r2SCAN predicts that BeHg₂Te₃ (P3m1, No. 156) has a mass per unit volume of 7.067 g/cm³, an average nearest-neighbor distance of 2.640 Å, an a of 4.424 Å, a c of 10.99 Å and an average Hg-site bond length (4 nearest neighbors) of 2.801 Å.

PBEsol predicts that CoMn7 (Fm-3m) has a mass per unit volume of 8.949 g/cm³, an average nearest-neighbor distance of 2.441 Å, an a of 6.905 Å and an average Mn-site bond length (12 nearest neighbors) of 2.441 Å.

r2SCAN predicts that Ti₂TaAl (Fm-3m, No. 225) has a mass per unit volume of 7.561 g/cm³, an average nearest-neighbor distance of 2.787 Å, an a of 6.437 Å and an average Al-site bond length (8 nearest neighbors) of 2.787 Å.

r2SCAN predicts that Ti₂NP (R3m, No. 160) has a mass per unit volume of 4.814 g/cm³, an average nearest-neighbor distance of 2.216 Å, an a of 3.133 Å, a c of 17.13 Å and an average P-site bond length (6 nearest neighbors) of 2.495 Å.

r2SCAN predicts that Rb₂Li₂MgZnSe₄ (C222, No. 21) has a mass per unit volume of 3.870 g/cm³, an average nearest-neighbor distance of 2.749 Å, an a of 5.973 Å, a unit-cell parameter b of 14.20 Å, a c of 5.975 Å and an average distance d_avg from Zn to the 4 nearest atoms of 2.512 Å.

r2SCAN gives Pb₂CGe (P3m1, No. 156) a mass per unit volume of 8.300 g/cm³, an average nearest-neighbor distance of 2.446 Å, an a of 4.092 Å, a c of 20.65 Å and a d_avg (Pb site to first-shell neighbours) of 2.473 Å.

r2SCAN predicts that V₂S₅ (C2/c, No. 15) has a mass per unit volume of 3.384 g/cm³, an average nearest-neighbor distance of 2.142 Å, an a of 15.18 Å, a unit-cell parameter b of 5.873 Å, a c of 5.916 Å and a conventional unit cell angle β of 102.6 deg. Experimentally, V2S5 (phase not stated) has a density of 3 g/cm³ (288 to 298 K).

r²SCAN+rVV10 predicts that PdPtTe2O6 (P-1) has a mass per unit volume of 7.062 g/cm³, an average nearest-neighbor distance of 1.930 Å, an a of 3.956 Å, a unit-cell parameter b of 6.273 Å, a c of 6.330 Å and an average distance d_avg from Pd to the 4 nearest atoms of 2.018 Å.

HSE06 predicts that MgCd₂S₂Se (P1, No. 1) has a mass per unit volume of 5.338 g/cm³, an average nearest-neighbor distance of 2.688 Å, an a of 3.857 Å, a unit-cell parameter b of 6.692 Å, a c of 10.21 Å and an average Mg-site bond length (2 nearest neighbors) of 2.640 Å.

PBEsol gives VCo (Cmmm, No. 65) a mass per unit volume of 8.067 g/cm³, an average nearest-neighbor distance of 2.437 Å, an a of 5.649 Å, a unit-cell parameter b of 6.157 Å, a c of 2.601 Å and an average Co-site bond length (13 nearest neighbors) of 2.566 Å.

r2SCAN gives Ag₂In₃Al₃ (R32, No. 155) a mass per unit volume of 6.595 g/cm³, an average nearest-neighbor distance of 2.758 Å, an a of 7.715 Å, a c of 9.395 Å and an average In-site bond length (14 nearest neighbors) of 3.187 Å.

r2SCAN gives InAl₃P₃Sb (Pmm2, No. 25) a mass per unit volume of 3.579 g/cm³, an average nearest-neighbor distance of 2.450 Å, an a of 4.065 Å, a unit-cell parameter b of 4.066 Å, a c of 11.52 Å and an average In-site bond length (4 nearest neighbors) of 2.548 Å.

r2SCAN gives Ba₂SiO₄ (Fddd, No. 70) a mass per unit volume of 4.978 g/cm³, an average nearest-neighbor distance of 1.938 Å, an a of 6.718 Å, a unit-cell parameter b of 10.59 Å, a c of 13.75 Å and an average Ba-site bond length (6 nearest neighbors) of 2.695 Å. When Ba2SiO4 (Pnma) is measured, the density is 5.4 g/cm³.

r2SCAN predicts that MgWS4 (P2/c) has a mass per unit volume of 4.540 g/cm³, an average nearest-neighbor distance of 2.324 Å, an a of 5.707 Å, a unit-cell parameter b of 7.175 Å, a c of 6.009 Å and a conventional unit cell angle β of 90.70 deg.

r2SCAN gives Sn₄Se₂STe (Cmmm, No. 65) a mass per unit volume of 5.950 g/cm³, an average nearest-neighbor distance of 2.972 Å, an a of 8.535 Å, a unit-cell parameter b of 12.09 Å, a c of 4.285 Å and an average Sn-site bond length (6 nearest neighbors) of 3.026 Å.

r2SCAN gives ScNbO₄ (C2/m, No. 12) a mass per unit volume of 4.059 g/cm³, an average nearest-neighbor distance of 1.931 Å, an a of 12.89 Å, a unit-cell parameter b of 3.905 Å, a c of 6.864 Å and a conventional unit cell angle β of 107.1 deg.